Computed values

[GGA-PBEsol] Mg₆B₁₄O₂₆(SO₄) (R3, rhombohedral): volume = 8.9 Å³ per atom
[r2SCAN meta-GGA] SrPbIn₂Ge₈N₁₄ (P4̄, tetragonal): net moment = 0.00 μB per atom
[r2SCAN meta-GGA] Ac₂HfO₅ (Pnma, orthorhombic): energy of formation = -3.71 eV per atom
[RPA on RPBE's orbitals, for r2SCAN's lowest face] Ti₂Ir (I4/mmm, tetragonal): surface energy by the RPA = 2.54 J/m²
[HSE06 with spin-orbit coupling] CuGeSiP₃ (Cc, monoclinic): excess of the least direct gap over the band gap by HSE06 with spin-orbit coupling = 0.50 eV, narrowing of HSE06's band gap by spin-orbit coupling = 0.00 eV
[r2SCAN meta-GGA] Nb8Si11As5 (Pmm2): bulk modulus = 166 GPa
[GGA-PBEsol] BaSc₈As₄Se₆ (P2/m, monoclinic): shear modulus = 40 GPa, Young's modulus = 100 GPa
[r2SCAN meta-GGA] NbXeF₇ (P2₁/c, monoclinic): electronic permittivity by r2SCAN = 2.34
[SCAN] Cu₂ZnSiSe₄ (P4̄2m, tetragonal): density = 5.32 g/cm³ [expt.: Cu2ZnSiSe4 (orthorhombic, Pmn21): density 5.25 g/cm³ (calculated from lattice parameters)]
[an optimally tuned hybrid (PBE-based, with a spin-orbit correction)] LiBiS₂ (Cmme, orthorhombic): calculated excess of the least direct gap over the band gap, by the optimally tuned hybrid = 0.02 eV
[r2SCAN meta-GGA] CdNiGe₂O₆(010) surface (C2/c, monoclinic): adsorption energy of whole H2 in r2SCAN = -0.16 eV
[r2SCAN meta-GGA] TlMg₆Zn₇Te₇Se₇(101̄1) surface (R3, rhombohedral): surface energy = 0.43 J/m²